Calculations on an In atom (bonded to 5 O; 3.05 Å from the defect) at an O vacancy holding one H (charge -1; as H on metal; the missing O was bonded to 2 In, 1 Ga and 1 Zn; nearest metals Zn at 2.1 Å, Ga at 2.2 Å, In at 2.6 Å, Ga at 3.2 Å and In at 3.2 Å) in low-density a-InGaZnO4 model with ρ = 4.75 g·cm⁻³ with HSE06 on r2SCAN geometries (remark: such values missed their lab check, which had only other elements; a learned potential made the glass; it may ionize in a larger cell; metals trap two of the electrons, and in HSE06 such forms are almost never as stable as charge +1; includes a lasting rearrangement of the glass) yield a ¹¹⁵In quadrupole coupling C_Q (eQV_zz/h) of -125 MHz.